PbCd4Se5 in Imm2 by WC => computed VBM–CBM gap 1.18 eV
intermetallic PdIn2 in I4/mcm, No. 140 by r²SCAN => formation energy per atom -0.44 eV per atom